formula	symmetry	case	theory	remark	result
Pd12Se15Cl	Pm	-	r²SCAN	-	D(E) averaged from about 0.4 eV below to about 0.4 eV above EF 0.513 states/eV per atom
Y3Au2Al7	#166	lithium substituting for gold, x_Li = 16.7%	MS-B86bl	doubtful: the cell isn't fully relaxed	D(E) averaged from about 0.4 eV below to about 0.4 eV above EF 0.356 states/eV per atom
CaPtPdAl2	#129	neutral calcium vacancy, 40-atom simulation cell	r²SCAN	-	D(E) averaged from about 0.4 eV below to about 0.4 eV above EF 0.442 states/eV per atom
Sr4TaTi3O12	#229	neutral titanium vacancy, 40-atom simulation cell	PBEsol	-	D(E) averaged from about 0.4 eV below to about 0.4 eV above EF 0.406 states/eV per atom
Ta5Nb3C8	#166	nitrogen substituting for carbon (site 1 of 4), x_N = 12.5%	rMS-RPBEl	-	D(E) averaged from about 0.4 eV below to about 0.4 eV above EF 0.328 states/eV per atom
RhPt	#141	neutral platinum vacancy, 32-atom simulation cell	r2SCAN+SOC	-	D(E) averaged from about 0.4 eV below to about 0.4 eV above EF 1.452 states/eV per atom
Hf6RuIn2	#189	-	r2SCAN+SOC	-	D(E) averaged from about 0.4 eV below to about 0.4 eV above EF 0.945 states/eV per atom
Rh6NiPt	Cmmm	-	r²SCAN	-	D(E) averaged from about 0.4 eV below to about 0.4 eV above EF 1.319 states/eV per atom; spin polarization ratio near the Fermi energy -3.93 %; Voigt–Reuss–Hill shear modulus 139.4 GPa; Young's modulus (Voigt–Reuss–Hill average) 355.9 GPa; highest spin magnetic moment among all atomic sites 1.001 μ_B; E_mix (ref. Rh3Ni and Rh3Pt, both I4/mmm) 8.187 meV/atom